DFT results

According to r2SCAN+U, monoclinic V$_{2}$ThSrO$_{8}$ (P2$_{1}$/c) has a magnetic moment per atom of 0.00 μB/atom.
According to r2SCAN+rVV10, monoclinic TeSe (C2/m) has a magnetic moment per atom of 0.00 μB/atom.